Calculated properties

Task: estimate the r²SCAN+rVV10 result for a single Pt adatom at a close-packed step of Ir(100) (remark: this method missed its lab check on metal adatoms).
Answer: adsorption energy at the step's foot, from the free atom (negative if bound) -6.484 eV

Q: What does DFT (LDA) give for an NbOI2-type monolayer of HfOI2 (relaxed from a polar start) (remark: the same calculation in r2SCAN+rVV10 missed its lab check; it has no polar well)?
A: The polar displacement of the metals along the metal-oxygen chain axis is 0.000 Å.

Q: What does r²SCAN on HSE06 geometries give for Hᵢ–Ta_{Hf} in HfO₂ (Pca2₁) (charge -1, spin 1/2, about C1 symmetry, nucleus: Hf with 7 O at 2.06 to 2.25 Å, 3.67 Å from the atom with the most spin) (remark: the electron may be partly the host's own)?
A: The net spin on the atom (in its Voronoi cell) is 0.003 electrons.

Q: What does DFT (r2SCAN) give for Zn_{Al}–Ge_{Al} in 2H-AlN (ground-state configuration in each charge state) (remark: the pair may not be bound; not checked against measurements)?
A: The lowest principal value of the elastic dipole (positive if it expands the crystal) (charge -2, Fermi level at the valence band top) is 12.8 eV, the middle principal value of the elastic dipole (positive if it expands the crystal) (charge -2, Fermi level at the valence band top) is 20.2 eV and the highest principal value of the elastic dipole (positive if it expands the crystal) (charge -2, Fermi level at the valence band top) is 21.0 eV.

Task: estimate the rev-vdW-DF2//r²SCAN+rVV10 result for hexafluoroacetylacetone (enol) adsorbed on fluorinated bixbyite In2O3(111), with 3.4 bridging F per nm² (coverage 0.56 per nm², reacted: split into C5HO2F6 (on In) and H (on O), 1 O-H bond opened) (remark: not checked against measurements; other products may be lower).
Answer: reactive adsorption energy from the gas (negative if exothermic) -1.37 eV

Task: estimate the DFT (r2SCAN) result for an O atom (bonded to 3 Ga; 3.92 Å from the defect) at interstitial H (charge +1; as a hydroxyl; nearest metals Ga at 2.3 Å, Ga at 2.4 Å, Ga at 2.7 Å, Ga at 2.9 Å and Ga at 3.0 Å) in Ga-Zn-O in the amorphous phase (Ga:Zn at. ratio 5:1) (remark: not checked against measurements; a learned potential made the glass; without the cell's charged background, about 0.2 eV higher per unit of positive charge; with the core hole its sign may differ).
Answer: initial-state O 1s binding-energy shift (relative to its element's mean in the defect-free film) -0.11 eV and initial-state O 1s binding-energy shift (relative to the same atom without the defect) 0.03 eV

Task: estimate the PBE0-D3(BJ)/SMD//B3LYP-D4 result for the oxidation of the Si-Si bond of SiF₂-Si by peracetic acid with HF in water, on an edge of a ten-atom silicon cage capped with H as on a (100) face (cluster model) (stepwise oxidation mechanism, with 3 additional explicit waters, etchant as a preformed complex at 1 M) (remark: this method missed its lab check; the change with temperature is unreliable).
Answer: log10 of the Eyring rate per bond in s⁻¹ (80 °C, 1 mol/L of preassociated etchant) 3.9

Q: What does DFT (r2SCAN) give for an O atom (bonded to 3 In; 3.41 Å from the defect) at an O vacancy with one H 2.1 Å away (charge -1; as H on metal; the missing O was bonded to 3 In and 1 Zn; the metals nearest to the vacant site are In at 1.6 Å, In at 1.8 Å, Zn at 2.4 Å, In at 2.8 Å and In at 3.5 Å) in amorphous indium gallium zinc oxide with an atomic ratio of In:Ga:Zn = 10:1:1 (remark: such values missed their lab check; a learned potential made the glass; it may ionize in a larger cell; metals trap two of the electrons, and in HSE06 such forms are almost never as stable as charge +1; the sign means little, as η is near 1)?
A: The quadrupole coupling C_Q of ¹⁷O is 5.88 MHz and the field-gradient asymmetry η is 0.97.

Q: What does hybrid DFT (HSE06) give for HfO₂ (polar orthorhombic, No. 29) doped with Sr and Ta on 3.12% and 6.25% of the cation sites respectively (σ = 0, single SQS configuration, Hf₂₉Ta₂SrO₆₄) (remark: not checked against measurements)?
A: The computed band gap (counting any defect levels) is 5.35 eV.

Q: What does r²SCAN+rVV10 give for the reaction Ga(CH3)3(g) + H* → Ga(CH3)2* + CH4(g) (exchange with a surface group; the molecule's C atom bonds to the surface group's H atom, and the rest of the molecule stays on the surface) at a surface In atom on InN (0001) face covered with adsorbed hydrogen (H coverage of 3/4 monolayer, surface supercell of 1.30 nm²)?
A: The zero-point correction to the activation barrier (from the adsorbed state) is 0.01 eV, the zero-point correction to the transition-state energy (relative to the separated reactants) is 0.06 eV, the zero-point correction to the adsorption energy before reaction is 0.05 eV and the zero-point correction to the reaction energy (from the separated reactants to the separated products) is 0.12 eV.

Task: estimate the transition-state theory on r²SCAN+rVV10 with PBEsol's prefactor result for a single zirconium adatom at an A-type step, with its square microfacet, on Pd(111) (remark: this method missed its lab check on barriers; the adatom is metastable, as it's lower once it enters or rearranges the surface; the program warned about an electronic state; the slab's magnetism may be an artefact; only a scale, as the barrier is under 3 kT).
Answer: rate per path of hopping on the terrace (25 °C) 2.2e+11 s⁻¹, rate per path of hopping on the terrace (100 °C) 3.7e+11 s⁻¹, rate per path of hopping on the terrace (250 °C) 6.7e+11 s⁻¹ and rate per path of hopping on the terrace (400 °C) 9.4e+11 s⁻¹

Q: What does r²SCAN ΔSCF on HSE06 geometries give for a Si atom (bonded to 3 O at 1.62 to 1.65 Å and 1 Si at 2.33 Å; 1.5 Å from the defect's centre; 1.7 Å into the amorphous SiO2 from the interface) at an O vacancy (charge 0; 2.5 Å into the amorphous SiO2 from the interface) in a stack of SiO₂/Si(111) interface (remark: atoms' shifts narrowly missed their lab check; one small model of the interface; the frozen core made Si's shifts 12% too large in test molecules; includes this model's interface dipole)?
A: The core-level Si 2p binding-energy shift (relative to the mean line inside the Si without the defect) is 2.74 eV.

Task: estimate the RPBE//rev-vdW-DF2 result for the reaction Rh(hfac)(CO)2* + O* → Rh(CF3C(O)CC(CF3)O)(CO)2* + OH* on Rh(111) precovered with 7.6 O per nm² (1.57 nm² cell, hfac: hexafluoroacetylacetonate) (remark: the layer has a lower arrangement that the search missed; the barrier may be too high, as the path starts above the reactants' lowest state; the layer rearranges into a higher form than its reference, and a lower one may exist; the search may have missed a lower arrangement of the layer; the clean surface's cell may differ in width).
Answer: energy of the transition state less that on the clean surface, both relative to the gas 3.54 eV

Q: What does r²SCAN+rVV10 give for the band of the bend of OH bonded to Al and Si (the higher in wavenumber of 2 such; one mode per cell) at the reacting site after the step O-SiMe3* + AlMe3 → O-AlMe2* + SiMe4 (earlier: SiMe3(NMe2) binds at O-H and loses NMe2 as HNMe2) on α-cristobalite SiO2(101) with 4.9 single silanols per nm² (1.6 nm² cell) (remark: not checked against measurements; the product may have lower forms)?
A: The infrared intensity (per cell, field normal to the surface) is 120 km/mol.

Task: estimate the r²SCAN with HSE06 band edges result for Pd on B's site in zinc-blende BP (F-43m) (in the growth that favours it most, with chemical potentials relative to the elements of -0.52 eV for Pd and -0.48 eV for B) (remark: not checked against measurements).
Answer: formation energy with Fermi level at valence band top (charge +2) 2.94 eV, formation energy with Fermi level at valence band top (charge +1) 3.09 eV, formation energy with Fermi level at valence band top (charge 0) 3.94 eV, formation energy with Fermi level at valence band top (charge -1) 5.49 eV, formation energy with Fermi level at valence band top (charge -2) 8.08 eV and formation energy with Fermi level in mid gap 3.94 eV

Task: estimate the hybrid DFT (HSE06) result for Ni_{Hf} in hafnon (HfO₄Si) (Δμi = 0 for all elements, relative to the elemental phases) (remark: a hybrid suits this metal reservoir poorly; not checked against measurements).
Answer: formation energy with Fermi level at valence band top (charge -3) 21.75 eV

Task: estimate the binary-encounter-Bethe (BEB) theory on Hartree-Fock orbitals with an ωB97M-V threshold result for gaseous YCl2(OSiMe3) (name: dichloro(trimethylsiloxo)yttrium) (remark: not checked against measurements).
Answer: total electron-impact ionization cross section at 100 eV 22.4 Å², total electron-impact ionization cross section at 200 eV 17.6 Å², total electron-impact ionization cross section at 500 eV 10.3 Å² and total electron-impact ionization cross section at 1000 eV 6.20 Å²

Q: What does HSE06-D3(BJ)//r²SCAN+rVV10 with a CCSD(T) cluster correction give for the etch step (*Si)(*SiH)2SiH + Br(g) → (*Si)(*SiH)2Si• + HBr(g) (Br• taking H) on Si(110), with one H on each top Si atom (1.25 nm² cell) (remark: not checked against measurements)?
A: The desorption energy of the gaseous product is 0.13 eV.

Task: estimate the HSE06 on r²SCAN+rVV10 geometries result for polar orthorhombic (Pca21) HfO2 with Y on 6.25% of the cation sites and compensating vacancies on 1.56% of the O sites ((111) film at -1% biaxial strain, one quasi-random Hf30Y2O63 cell, uniform polarization reversal through the tetragonal structure).
Answer: computed band gap (at the transition state) 5.42 eV

Task: estimate the r²SCAN+rVV10 result for an isolated slab with 6 metal-atom layers built from bulk P42/nmc Hf₀.₅Zr₀.₅O₂ in the (101) orientation (indexed on a 3.6 × 3.6 × 5.2 Å cell, Hf and Zr in alternate planes, bare, doped with 1 N for O and 1 F for O per 45 Å² cell, dopants in the second cation layer) (remark: not checked against measurements; the doped film is only metastable).
Answer: solution energy (taking up HF and NH3 and giving off H2O) 1.559 eV per N and change on doping in the vacuum-level step (face near the dopants minus far face) -0.82 eV

Task: estimate the LAK with a full core hole on r²SCAN geometries result for the mean spectrum of 8 random O atoms in Ga-Zn-O in the amorphous phase (Ga:Zn at. ratio 1:1) (non-defective cell, melt-quench realization 6, spectrum broadened by 1 eV, photon energies calibrated using the experimental ZnO peak) (remark: such values missed their lab check; a learned potential made the glass).
Answer: onset of the O K-edge absorption (where the cross-section reaches 0.25 Mb) 532.40 eV, centroid of the O K-edge absorption (over 528 to 548 eV) 538.62 eV and peak energy of the O K-edge absorption (the only peak) 535.1 eV

Q: What does HSE06-D3(BJ)//r²SCAN+rVV10 give for the reaction Zr(OH)3* + F* + H2O(g) → Zr(OH)4* + HF(g) at the added Zr atom (originally bonded to 6 F) on β-ZrF4(100) with one added ZrF4 unit (1.54 nm² cell) (remark: not checked against measurements)?
A: The reaction energy of the ligand's uptake is 0.26 eV.

Task: estimate the DD-PBE0 on HSE06 geometries result for Oᵢ–Si_{Zr} in monoclinic O₂Zr (charge -1, spin 1/2, about C1 symmetry, nucleus: Si with 4 O at 1.63 to 1.65 Å, part of the defect, 1.63 Å from the atom with the most spin) (remark: this charge is never the stable one; the isotropic part lacks core polarization).
Answer: isotropic ²⁹Si hyperfine coupling a 7.51 MHz and axial ²⁹Si hyperfine coupling b (A∥ = a + 2b) -2.25 MHz

Task: estimate the rev-vdW-DF2//r²SCAN+rVV10 result for SiHMe3 adsorbed on amorphous Al2O3 with 7.2 F per nm² (coverage 0.90 per nm², intact) (remark: not checked against measurements; one small patch, and a learned potential made the glass; the surface is metastable, as it has a lower form).
Answer: adsorption energy (negative if bound) -0.84 eV